First-principles data

Q: What does HSE06+D3(BJ) give for BiAsTe (space group C2/m) (at 1 GPa)?
A: The lowest optical phonon at the zone centre (negative if imaginary) is -58.58 cm⁻¹.

Task: estimate the DFT-PBEsol result for Ga$_{3}$Al$_{4}$P$_{6}$As (space group R3m).
Answer: lowest optical phonon at the zone centre (negative if imaginary) 40.83 cm⁻¹, mean lattice thermal conductivity at 300 K 32.74 W/(m K), lattice thermal conductivity across the c axis at 300 K 39.09 W/(m K), lattice thermal conductivity along the c axis at 300 K 20.03 W/(m K) and mean lattice thermal conductivity at 300 K with a single isotope of each element 33.38 W/(m K)

Task: estimate the DFT-HSE06 result for Hf$_{2}$ZrGa$_{3}$ (space group Cmmm) ((001)-plane biaxial strain: +0.75%).
Answer: lowest optical phonon at the zone centre (negative if imaginary) 112.0 cm⁻¹

Q: What does DFT (LDA) give for In2TlAl2Sb5 (space group Imm2)?
A: The lowest optical phonon at the zone centre (negative if imaginary) is 25.94 cm⁻¹.

Task: estimate the PET-OMAD-S (machine-learned potential) result for AlB2-type ScB$_{2}$.
Answer: lowest optical phonon at the zone centre (negative if imaginary) 414.0 cm⁻¹

Task: estimate the DFT-PBEsol result for Ti$_{2}$PtN (space group R-3m) (in the unit cell of Ti$_{2}$RhN).
Answer: lowest optical phonon at the zone centre (negative if imaginary) 113.0 cm⁻¹, resistivity from phonons at 300 K (in the basal plane) 16.59 μΩ cm, resistivity from phonons at 300 K (along c) 74.44 μΩ cm, electron-phonon coupling constant λ 0.392 and electrons' mean free path at 300 K 5.936 nm

Task: estimate the PET-OMat-S (machine-learned potential) result for TaIn$_{3}$ (space group I4/mmm).
Answer: lowest optical phonon at the zone centre (negative if imaginary) 60.41 cm⁻¹

Task: estimate the DFT-r2SCAN result for Ba$_{2}$NbSnO$_{6}$ (space group Fm-3m).
Answer: lowest optical phonon at the zone centre (negative if imaginary) -94.74 cm⁻¹

Task: estimate the PET-OMAD-S (machine-learned potential) result for Ti2Sn (space group I4/mmm) (+1.2% shear strain between [001] and [100]).
Answer: lowest optical phonon at the zone centre (negative if imaginary) 186.4 cm⁻¹

Task: estimate the DFT-PBEsol result for Li$_{2}$CdThTe$_{4}$ (space group P2/m).
Answer: lowest optical phonon at the zone centre (negative if imaginary) 24.53 cm⁻¹

Q: What does BEEF-vdW give for MoCu2 (space group P6/mmm)?
A: The lowest optical phonon at the zone centre (negative if imaginary) is 80.32 cm⁻¹.

Q: What does HSE06+D3(BJ) give for Ta$_{2}$CTe$_{2}$ (space group R-3m)?
A: The lowest optical phonon at the zone centre (negative if imaginary) is 85.28 cm⁻¹.

Q: What does DFT-r2SCAN give for ordered Sn$_{0.9}$Si$_{0.1}$ (space group R3m) ((0001)-plane biaxial strain: +1%)?
A: The lowest optical phonon at the zone centre (negative if imaginary) is 28.39 cm⁻¹.

Q: What does PET-MAD-S 1.6 (machine-learned potential) give for Rh$_{2}$Ni$_{2}$Mg$_{3}$In (space group Fmmm) ((100)-plane biaxial strain: +3%)?
A: The lowest optical phonon at the zone centre (negative if imaginary) is 44.36 cm⁻¹.

Task: estimate the DFT-PBEsol result for Pt$_{2}$B (space group Pnnm).
Answer: lowest optical phonon at the zone centre (negative if imaginary) 59.60 cm⁻¹, electron-phonon coupling constant λ 0.364 and electrons' mean free path at 300 K 10.77 nm

Q: What does DFT-r2SCAN give for In2Al3As3P2 (space group Imm2)?
A: The lowest optical phonon at the zone centre (negative if imaginary) is 56.40 cm⁻¹, the mean lattice thermal conductivity at 300 K is 21.70 W/(m K) and the mean lattice thermal conductivity at 300 K with a single isotope of each element is 21.73 W/(m K).

Q: What does BEEF-vdW give for SnSe$_{2}$ (space group R-3m)?
A: The lowest optical phonon at the zone centre (negative if imaginary) is 101.5 cm⁻¹.

Q: What does MACE-MPA-0 (machine-learned potential) give for Ti3Pd5 (space group P4/mmm) (+3% biaxial strain in the (001) plane)?
A: The lowest optical phonon at the zone centre (negative if imaginary) is 52.36 cm⁻¹.

Task: estimate the DFT-r2SCAN result for M'-YTaO$_{4}$ (space group P2/c).
Answer: lowest optical phonon at the zone centre (negative if imaginary) 119.6 cm⁻¹, mean lattice thermal conductivity at 300 K 6.665 W/(m K) and mean lattice thermal conductivity at 300 K with a single isotope of each element 6.668 W/(m K)

Task: estimate the DFT-PBEsol result for ordered Hf$_{0.5}$Zr$_{0.5}$Cu (space group P4mm).
Answer: lowest optical phonon at the zone centre (negative if imaginary) 125.7 cm⁻¹

Q: What does DFT-r2SCAN give for Sc$_{4}$SnO$_{8}$ (space group C2/m) (in the unit cell of Ga$_{4}$SnO$_{8}$)?
A: The lowest optical phonon at the zone centre (negative if imaginary) is 117.9 cm⁻¹, the mean electronic relative permittivity is 4.100 and the long-wavelength refractive index (mean over directions) is 2.025.

Task: estimate the DFT-HSE06 result for NbVFe (space group Imma) ((010)-plane biaxial strain: -2.4%).
Answer: lowest optical phonon at the zone centre (negative if imaginary) 100.3 cm⁻¹

Q: What does DFT-r2SCAN give for Cr3Si-type V$_{3}$Pt ((001)-plane biaxial strain: +1.6%)?
A: The lowest optical phonon at the zone centre (negative if imaginary) is 87.28 cm⁻¹.

Q: What does DFT-r2SCAN give for LaCuSnS$_{3}$ (space group P2$_{1}$/m) (remark: doubtful: it relaxed to a cell whose proportions differ from the given one's by over 8%)?
A: The lowest optical phonon at the zone centre (negative if imaginary) is 48.72 cm⁻¹, the mean electronic relative permittivity is 7.299 and the long-wavelength refractive index (mean over directions) is 2.702.

Q: What does DFT-PBEsol give for Ca$_{3}$BeN$_{2}$O (space group P4/mmm)?
A: The lowest optical phonon at the zone centre (negative if imaginary) is 125.5 cm⁻¹, the mean electronic relative permittivity is 5.146, the mean lattice thermal conductivity at 300 K is 11.03 W/(m K), the lattice thermal conductivity across the c axis at 300 K is 13.12 W/(m K), the lattice thermal conductivity along the c axis at 300 K is 6.853 W/(m K) and the mean lattice thermal conductivity at 300 K with a single isotope of each element is 11.23 W/(m K).

Task: estimate the DFT-PBEsol result for PtGaSi (space group P4/nmm).
Answer: lowest optical phonon at the zone centre (negative if imaginary) 93.48 cm⁻¹, resistivity from phonons at 300 K (in the basal plane) 14.79 μΩ cm, resistivity from phonons at 300 K (along c) 19.47 μΩ cm, electron-phonon coupling constant λ 0.594 and electrons' mean free path at 300 K 8.082 nm

Q: What does PET-MAD-S 1.6 (machine-learned potential) give for YPdAuAg (space group I-4m2)?
A: The lowest optical phonon at the zone centre (negative if imaginary) is 95.19 cm⁻¹.

Task: estimate the DFT-r2SCAN result for ordered Ga$_{0.5}$Al$_{0.5}$N (space group R-3m).
Answer: lowest optical phonon at the zone centre (negative if imaginary) 131.1 cm⁻¹, mean lattice thermal conductivity at 300 K 13.72 W/(m K), lattice thermal conductivity across the c axis at 300 K 15.59 W/(m K), lattice thermal conductivity along the c axis at 300 K 9.988 W/(m K) and mean lattice thermal conductivity at 300 K with a single isotope of each element 13.81 W/(m K)

Task: estimate the rVV10 result for Cu$_{2}$CrS$_{4}$ (space group P-42m) ((001)-plane biaxial strain: -1%).
Answer: lowest optical phonon at the zone centre (negative if imaginary) 90.14 cm⁻¹

Q: What does DFT-r2SCAN give for In$_{4}$AlN$_{4}$Sb (space group R3m)?
A: The lowest optical phonon at the zone centre (negative if imaginary) is 38.51 cm⁻¹.

Task: estimate the PET-MAD-S 1.6 (machine-learned potential) result for ZrMoGe$_{2}$Sb$_{2}$ (space group P4mm).
Answer: lowest optical phonon at the zone centre (negative if imaginary) 103.0 cm⁻¹

Task: estimate the DFT-r2SCAN result for CsRbAg2Te2 (space group P-3m1).
Answer: lowest optical phonon at the zone centre (negative if imaginary) 35.82 cm⁻¹